| Formula | Space group | System | Method | Work function [eV] |
|---|---|---|---|---|
| Pt3Yb(111) | Pm-3m | 9.3 Å film | DFT-r2SCAN | 4.13 |